First-principles data

formula & space group & system & theory & remark & result \\
\hline
SO2 & I41/amd & - & vdW-DF3-opt2 & - & relative energy E_rel (reference: Aea2 structure) 1004 meV/atom \\
tetragonal CdGaOY₂ & No. 123 & - & MACE-MPA-0 (machine-learned potential) & - & modulus of rigidity (Hill average) 35.74 GPa; Young's modulus E in the Hill approximation 92.46 GPa; stiffness matrix element C11 150.3 GPa; stiffness matrix element C12 44.97 GPa; stiffness matrix element C13 44.55 GPa; stiffness matrix element C33 110.0 GPa \\
PbAs2S4 & R-3m & - & DD-RSH-CAM & - & computed bandgap 1.2 eV \\
tetragonal Bi₂Ca₂SeSr₂ & No. 139 & at a pressure of 2 GPa & GGA-PBEsol & - & median photon energy of the optical transitions 2.566 eV \\
tetragonal CO₂ & No. 136 & - & DSH & - & computed bandgap 12.0 eV \\
Nb5Te4 & I4/m & +1% uniaxial strain along [001] & GGA-PBEsol & - & D(E) averaged from about 0.2 eV below to about 0.2 eV above E_F 0.596 states/eV per atom; axial stress under uniaxial loading (tensile positive) 1.095 GPa \\
cubic Cu₇Sb & No. 225 & - & GGA-PBEsol & - & computed bandgap 0.0 eV \\
CrBiO3 & Pm-3m & - & SevenNet-0 (machine-learned potential) & not the ground state; without LO-TO splitting & top zone-centre optical mode 605 cm^-1 \\
rhombohedral Hg₄Se₂Te₃Zn & No. 160 & +3% shear deformation between [0001] and [1-100] & HSE & - & computed bandgap 0.0 eV \\
C₃NH₅Cl & - & free-standing 2D crystal & GGA-PBEsol & - & lowest q = 0 optical phonon frequency ν_opt (minus sign if imaginary) 17.87 cm^-1 \\
hexagonal CInW₂ & No. 194 & - & MS-PBEl & - & average volume per atom 15 Å3/atom \\
hexagonal Au₂Nb & No. 191 & +3% isotropic strain within the (0001) plane & r²SCAN & - & strain perpendicular to the (0001) plane -1.213 % \\
Y6AgIn5 & Cmmm & - & MACE-MPA-0 (machine-learned potential) & - & average volume per atom 26 Å3/atom \\
monoclinic CGeSi₃ & No. 12 & at a pressure of 16 GPa & GGA-PBEsol & - & D(E) averaged from about 0.2 eV below to about 0.2 eV above E_F 0.221 states/eV per atom \\
trigonal Cl₆Mg₂Pb & No. 162 & +1.5% isotropic strain within the (0001) plane & GGA-PBEsol & - & average volume per atom 25 Å3/atom \\
tetragonal Ba₄O₁₀Zr₃ & No. 139 & - & SCAN & - & electron band mass 0.54 m_e \\